DFT results

[r2SCAN] Fe2Pt8Cu intermetallic [No. 12]: zz component of the Fe electric-field-gradient tensor in its principal axis system = -1.20 ×10²¹ V/m², EFG asymmetry parameter η at the Fe site = 0.18, zz component of the Cu electric-field-gradient tensor in its principal axis system = 0.42 ×10²¹ V/m², EFG asymmetry parameter η at the Cu site = 0.58, absolute value of eQV_zz/h at the copper nucleus = 2.24 MHz, highest-frequency Cu NQR line = 1.18 MHz